Calculated properties

Q: What does RPBE give for Sn substituting for Si at the (110) twin boundary in MnP-type NiSi (1.47 solute atoms per nm²) (remark: not checked against measurements)?
A: The most-stable-site segregation energy, bulk NiSi same-site reference, negative when bound is -0.11 eV.